Within r2SCAN+SOC, a neutral indium monovacancy (V(In)) (12-fold site) in tetragonal La-Ru-In compound LaRuIn5 (P4/mmm) (28-atom host supercell, chemical potentials taken from the elemental phases) is found to have an E_f of 1.72 eV.
Within r2SCAN+D3(BJ), a neutral O interstitial in In6GaPAs6 (R3m) (42-atom cell, from the pure elements) (remark: doubtful: it includes the strain energy of another functional's geometry) is found to have an E_f of -0.87 eV.
Within r²SCAN, a neutral palladium monovacancy (V(Pd)) (site 3 of 7) in orthorhombic Pd-Cu-Bi compound Pd14CuBi (Amm2) (32-atom host supercell, chemical potentials taken from the elemental phases) is found to have an E_f of 1.01 eV.
A neutral silver-on-magnesium antisite (Ag(Mg)) (12-fold site) in hexagonal Ba-Mg-Ag compound BaMg6Ag4 (P-6m2) (33-atom host supercell, chemical potentials taken from the elemental phases) was studied in N12 (remark: doubtful: it includes the strain energy of another functional's geometry), where its E_f equals 0.12 eV.